Calculated properties

Calculations on Cu_i in monoclinic zirconia (P21/c) with DD-RSH-CAM (remark: a further charge may be stable; a lower state may be missing; this method missed its lab check) yield a highest stable charge of 3 e and a lowest stable charge of -1 e.